Calculated properties

The etch step (*O)3SiF + HF(g) → (*O)2SiF2 + *OH (HF breaking the Si-O back bond; biaxially strained by -4%) on hydroxylated α-cristobalite SiO<sub>2</sub>(101) (4.9 OH/nm², single silanols) (1.50 nm² supercell) was studied in rev-vdW-DF2//r²SCAN+rVV10 (remark: not checked against measurements), where its adsorption energy of the pre-reaction complex (negative if exothermic) equals -0.65 eV, its energy change on forming the product from the separated reactants equals 0.24 eV and its reaction energy at the most favourable site found (product relative to separated reactants) equals -0.42 eV.
The etch step *PH2 + *PH → *P + PH3(g) (PH3 forming from PH2 and a neighbouring PH; once the site has reacted with 3 HBr) on unpassivated GaP(110) surface (1.25 nm² supercell) was studied in r²SCAN+rVV10 (remark: its k-points omit Γ, so the gap may be too wide; the initial surface may have a lower form), where its highest occupied orbital energy of the initial slab on the absolute vacuum scale equals -6.21 eV and its slab LUMO energy vs. vacuum before the reaction step equals -4.51 eV.
Within HSE06, a-In-Ga-Zn-O (In:Ga:Zn = 5:1:3) containing an O_i defect (where the defect of charge 0 is a peroxide species, first O coordinated to Zn at 2.03 Å and In at 2.18 and 2.65 Å, second to In at 2.10 and 2.16 Å) (remark: a learned potential made the glass; not checked against measurements, and a related check on crystals missed; a single hole may be bound too weakly; one site in one model) is found to have a (0/-1) charge transition level below the CBM of 0.53 eV.
Within HSE06 on r²SCAN geometries, an O atom (bonded to 2 In and 2 Ga; 2.32 Å from the defect) at an O vacancy (charge +2; the missing O was bonded to 3 In; nearest metals In at 2.3 Å, In at 2.6 Å, Ga at 2.9 Å, In at 3.3 Å and Ga at 3.4 Å) in non-crystalline In-Ga oxide of metal composition In:Ga = 2:1 (remark: such values missed their lab check; a learned potential made the glass) is found to have a ¹⁷O quadrupolar coupling constant C_Q of 3.22 MHz.
SiH<sub>3</sub>N(CH<sub>3</sub>)<sub>2</sub>(a) → N(CH<sub>3</sub>)<sub>2</sub>(a) + SiH<sub>3</sub>(a) on Si-terminated CoSi<sub>2</sub>(111) with 1.8 adsorbed PF<sub>3</sub> per nm² (1.12 nm² surface supercell) was studied in rev-vdW-DF2 (remark: this method missed its lab check on clean surfaces' barriers; a lower path may have been missed; any barrier to entering the layer is left out), where its E<sub>TS</sub> − E(gas-phase reactant) equals -0.49 eV.
Within HSE06, a La<sub>Al</sub>-Zr<sub>Al</sub> pair in α-Al<sub>2</sub>O<sub>3</sub> (space group R-3c, no. 167) (charge +2, spin 1/2, about C1 symmetry, nucleus: Al with 6 O at 1.78 to 2.03 Å, 1.97 Å from the atom with the most spin) (remark: the isotropic part lacks core polarization) is found to have an aluminum-27 A-tensor principal value closest to zero of -12.3 MHz, an intermediate-magnitude principal value of the ²⁷Al hyperfine tensor of -13.8 MHz and a principal ²⁷Al hyperfine coupling of largest magnitude of -14.6 MHz.
Within r²SCAN molecular dynamics, the hafnium recoil atom in HfO<sub>2</sub> (baddeleyite, monoclinic angle β = 99°, a < b < c, 7 O nearest neighbours, 192-atom box at 0 K, PKA kicked along [-0.66 0.46 -1], 10° off the direction to a bonded neighbour, path passing 0.4 Å from the O atom 2.2 Å in front) (remark: this method missed its lab check in oxides; from the kinematics of one head-on collision with a free atom) is found to have an E<sub>min</sub> of Xe ions to transfer E<sub>d</sub> (any surviving defect) of 60.4 eV and an electron beam energy threshold for any lasting displacement damage of 1760 keV.
Within binary-encounter-Bethe (BEB) theory on G0W0 levels//ωB97X-D3(BJ), gaseous FeCpCl(CO)2 (name: dicarbonylchloro(cyclopentadienyl)iron) (remark: not checked against measurements) is found to have a k<sub>iz</sub> (Maxwellian, T<sub>e</sub> = 2 eV) of 7.4e-16 m³/s, a k<sub>iz</sub> (Maxwellian, T<sub>e</sub> = 3 eV) of 5.2e-15 m³/s, a k<sub>iz</sub> (Maxwellian, T<sub>e</sub> = 5 eV) of 3.1e-14 m³/s and a k<sub>iz</sub> (Maxwellian, T<sub>e</sub> = 10 eV) of 1.6e-13 m³/s.
the reaction Rh(acac)(cod)* → Rh(CH3C(O)CHC(CH2)O)(cod)* + H* on Rh(211) precovered with 5.6 CH3 per nm² (1.78 nm² cell, acac: acetylacetonate, cod: 1,5-cyclooctadiene) was studied in harmonic transition-state theory on RPBE//rev-vdW-DF2 (remark: may be too fast, as any rise to the separated fragments isn't counted; the reactant is unbound in this method, so this means little), where its base-10 logarithm of the forward reaction rate constant in s⁻¹ at 200 °C equals 8.4, its base-10 logarithm of the forward reaction rate constant in s⁻¹ at 300 °C equals 9.1 and its base-10 logarithm of the forward reaction rate constant in s⁻¹ at 400 °C equals 9.6.
A Ti<sub>Zr</sub>-O<sub>i</sub> pair in monoclinic ZrO<sub>2</sub> (space group P2<sub>1</sub>/c, no. 14) (charge state +1, total spin 1/2, approximate point group C1) was studied in PBEsol on HSE06 geometries, where its sum of O atomic spin populations equals 1.02 electrons, its sum of Ti atomic spin populations equals -0.01 electrons and its sum of Zr atomic spin populations equals -0.01 electrons.
Si on Hf's site next to interstitial O in HfZrO4 (space group Pc) (polar orthorhombic phase, Hf and Zr in alternate (001) planes, charge +1, spin 1/2, about C1 symmetry, nucleus: Hf with 7 O at 2.02 to 2.28 Å, 3.1 Å from the atom with the most spin) was studied in PBEsol on HSE06 geometries (remark: this charge is never the stable one; the isotropic part lacks core polarization), where its ¹⁷⁷Hf Fermi contact hyperfine interaction equals 11.0 MHz and its ¹⁷⁷Hf dipolar HFC A<sub>dip</sub> (A∥ = A<sub>iso</sub> + 2A_dip) equals 4.86 MHz.
The bound He–vacancy pair, with the vacancy on the Ir site, in tetragonal IrO<sub>2</sub> (space group P4<sub>2</sub>/mnm, no. 136) (He adjacent to 6 O) was studied in r2SCAN, where its net Bader charge of helium equals -0.02 e and its volume of the He atom's Bader basin equals 5.3 Å^3.
The point defect Ni<sub>Ti</sub> in rutile (TiO<sub>2</sub>) (charge +2, spin 1, about Cs symmetry, nucleus: O with 1 Ni at 1.86 Å and 2 Ti at 2.20 to 2.22 Å, with the most spin, mean of 2 alike) was studied in DD-PBE0 on HSE06 geometries (remark: a lower, rearranged state exists; the ground state is unsure), where its isotropic hyperfine parameter a for ¹⁷O equals -21.2 MHz, its axial component of the ¹⁷O hyperfine tensor, (A∥ − A<sub>iso</sub>)/2 equals -61.0 MHz, its ¹⁷O quadrupole coupling constant equals -10.6 MHz and its Voronoi atomic spin population ρ equals 0.835 electrons.
A Si atom (bonded to 1 F at 1.57 Å and 3 O at 1.61 to 1.62 Å; bonded to the added F; 3.4 Å into the amorphous SiO2 from the interface) at a Si dangling bond (backed by three O) with added F (charge 0; 2.6 Å into the amorphous SiO2 from the interface) in a stack of SiO<sub>2</sub> film on the Si(001) substrate in model 4 was studied in HSE06 ΔSCF (remark: atoms' shifts narrowly missed their lab check; one small model of the interface; the frozen core made Si's shifts 12% too large in test molecules; includes this model's interface dipole), where its silicon 2p core-electron binding energy relative to its average inside the Si with the defect absent equals 4.13 eV.
Within HSE06 ΔSCF on r²SCAN geometries, an O atom (neighbours Ga at 1.88 Å (which has 4 O), Zn at 1.93 Å (4 O), Zn at 2.00 Å (4 O), In at 2.39 Å (6 O)) in In-Ga-Zn oxide (amorphous, 4:1:1 metal atomic ratio) (quenched sample no. 7, free of defects) (remark: not checked against measurements; a learned potential made the glass) is found to have a ΔE<sub>B</sub>(O 1s) with respect to the pristine-film O average of 0.10 eV.
An O<sub>N</sub>-v<sub>N</sub> pair in wurtzite GaN (space group P6<sub>3</sub>mc, no. 186) (total magnetic moment 1 μB for q = +1 and 0 μB for q = 0) was studied in DD-r²SCAN (remark: such values missed their lab check), where its vertical transition energy for radiative electron capture, initial charge state +1 equals 0.10 eV, its vertical photoionization energy for electron emission from charge state 0 equals 1.66 eV, its vertical emission energy for radiative hole capture at charge state 0 equals 2.03 eV and its E<sub>abs</sub> for hole photoemission to the valence band from q = +1 (vertical) equals 3.59 eV.